{"formula": "baddeleyite (ZrO2)", "case": "Cu_Zr, charge 0, spin 1/2, about C1 symmetry, nucleus: Zr with 7 O at 2.04 to 2.27 Å, 4.74 Å from the atom with the most spin", "xc": "HSE", "remark": "hardly checked against measurements for such a metal; the isotropic part lacks core polarization", "Zr-91 spin-dipolar hyperfine constant A_dip (A∥ = A_iso + 2A_dip) [MHz]": -0.66}
{"formula": "ordered Hf0.5Zr0.5O2", "sg": "Pc", "case": "Cu_Hf, polar orthorhombic phase, Hf and Zr in alternate (001) planes, charge 0, spin 3/2, about C1 symmetry, nucleus: Zr with 7 O at 2.03 to 2.29 Å, 3.62 Å from the atom with the most spin", "xc": "PBEsol on HSE06 geometries", "remark": "hardly checked against measurements for such a metal; a lower, rearranged state exists; the isotropic part lacks core polarization", "Zr-91 spin-dipolar hyperfine constant A_dip (A∥ = A_iso + 2A_dip) [MHz]": -0.90}